formula  symmetry  method  remark  ΔH_f [eV atom⁻¹]  experiment
orthorhombic Mo1 Ni1 Si7 W3  Pmm2, no. 25  DFT (r2SCAN)  doubtful: it includes the strain energy of another functional's geometry  0.18  -
tetragonal Co2 Ge3 Zr1  I4/mmm, no. 139  PET-OMat-S (machine-learned potential)  -  -0.41  -
tetragonal Li1 Pd1 Pt1 Zn1  I4/mmm, no. 139  DFT-PBEsol  -  -0.53  -
LiCu2SbS4  I-42m  N12  -  -0.40  -
tetragonal Al1 Mo1 V2  P4_2/mmc, no. 131  DFT-PBEsol  -  -0.17  -
C10H2F2O2S2  C2/c  r2SCAN+D3(BJ)  -  -0.29  -
Ag2As2S7  C2/m  PET-MAD-S 1.6 (machine-learned potential)  -  0.18  -
MgZrTe2  P63/mmc  DFT-PBEsol  -  -0.84  -
hexagonal In2 Se1 Te1  P6_3mc, no. 186  RPA@r2SCAN  -  -0.49  -
orthorhombic As3 Ga1 In5 Sb3  Pmm2, no. 25  PBEsol+D3  doubtful: it includes the strain energy of another functional's geometry  -0.12  -
Cu4ZnPb  P-1  DFT (r2SCAN)  -  0.13  -
Li4UO5  I4/m  DFT-PBEsol  -  -2.56  formation enthalpy = -2639.4 kJ/mol, or -2.7356 eV/atom (298.15 K, solution calorimetry)
cubic Fe1 In1 Ru1 Ta1  F-43m, no. 216  hybrid DFT (HSE06)  -  -0.07  -
monoclinic In4 S3 Te1  P2_1, no. 4  vdW-DF-C09  doubtful: it includes the strain energy of another functional's geometry  -0.53  -
orthorhombic Au2 Br3 Cs1  Cmcm, no. 63  DFT (LDA)  -  -0.77  -
tetragonal Te3 Zr1  P4/nmm, no. 129  DFT (LDA)  doubtful: it includes the strain energy of another functional's geometry  -0.41  -